Computed values

MgRh2 in Fd-3m, Pb substituting for Mg, 25% Pb by WC -> electronic density of states near the Fermi level (within about 0.4 eV) 0.916 states/eV per atom
Magnéli phase Ti8O15 by PBEsol+DMFT -> largest lasting magnetic moment of any d shell in the paramagnetic regime 0.202 μ_B, maximum equal-time d-shell moment 1.212 μ_B
TaSn2S2Se4 in P3m1, #156, neutral Se-on-S antisite defect (next to 3 Sn), 36-atom cell, from the pure elements by PET-OMat-S (machine-learned potential) (remark: doubtful: it includes the strain energy of another functional's geometry) -> energy of formation 0.14 eV
Ti6GaSi in P-6m2, #187, Al incorporated on the Si sublattice, 1 in 6 by PBEsol -> substitutional energy 0.92 eV
MgZnSiGeO6 in Cm by r2SCAN -> mh* (harmonic average over directions) 1.493 m₀
Ta3Mo4 in R-3m, #166 by EAM (force field) (remark: without LO-TO splitting) -> highest optical phonon frequency at Γ 233 cm-1
Cr3C2 in R-3c, (0001) surface, 9.1 Å film by SG4 -> electronic density of states near the Fermi level (within about 0.2 eV) 0.845 states/eV per atom
chalcopyrite CuGaS2, I incorporated on the S sublattice, 1 in 16 by MACE-MPA-0+D3(BJ) (machine-learned potential) -> substitutional energy 1.29 eV
ZrTi2TaGe2 in P4mm, #99, neutral Ta monovacancy, 24-atom cell, from the pure elements by WC (remark: doubtful: it includes the strain energy of another functional's geometry) -> energy of formation 2.86 eV
In3AlP3As in Pmm2, #25, neutral As monovacancy, 32-atom cell by AK13 -> calculated gap between the highest occupied and lowest unoccupied levels 0.549 eV
RuIr3Si2 in Pmc21, #26, Ni incorporated on the Si sublattice (10-fold site), 25% Ni by r2SCAN -> length of lattice vector a 4.007 angstrom, b 7.582 angstrom, c-axis length 5.218 angstrom, ⟨d⟩ from the doped site to its 10 NNs 2.602 angstrom, ΔV/V (per-atom volumes) -0.843 %
RhCo2Ni in P3m1, #156 by r2SCAN (remark: doubtful: it includes the strain energy of another functional's geometry) -> ΔHf 0.04 eV per atom